DFT results

AM05 run on hexagonal PdCu2Sn2 (space group P-6m2) finished: calculated band gap = 0.00 eV